## the gas-phase oxidative addition Ir(acac)(CO) + HBr → IrH(acac)Br(CO), acac: acetylacetonate
ωB97X-D3(BJ) results
Br-H distance (broken bond, in the product): 2.94 Å
Br-H Mayer bond order (broken bond, in the product): 0.03
Ir-Br distance (new bond in the product): 2.42 Å
Ir-Br Mayer bond order (new bond in the product): 0.85
Ir-H distance (new bond in the product): 1.53 Å
Ir-H Mayer bond order (new bond in the product): 0.97